DFT results

With MACE-MPA-0 (machine-learned potential), we obtain for the (001) surface of clinopyroxene magnesium metagermanate (7.6 Å film) a γ_surf of 1.21 J/m².
With LDA, we obtain for the (11-20) surface of SnSi₃ (space group P3m1) (6.1 Å film, hydrogen-capped) an ionization energy of 5.22 eV.
With WC, we obtain for indium incorporated on the aluminum sublattice (In_Al) in triiron aluminide (space group Fm-3m) (1 in 8) (remark: doubtful: it includes the strain energy of another functional's geometry) a ΔE_sub of 1.64 eV.
With PBE+D3(BJ), we obtain for bromine incorporated on the sulfur sublattice (Br_S) (next to 3 V) in WVS₄ (space group P-6m2) (6.25% Br) an a of 3.150 Å, a c-axis length of 11.99 Å, an average bond length at the dopant site (3 nearest neighbors) of 2.538 Å and a relative change in mean atomic volume of 1.526 %.